First-principles data

Formula  Functional  Remark  Ti vacancy migration energy along [10-1-2] [eV]
Ti self-diffusion along the (10-11)[1-210] symmetric tilt grain boundary in hcp Ti  GGA-PBEsol  the same calculation in r2SCAN missed its lab check; not relaxed in its magnetic state  1.20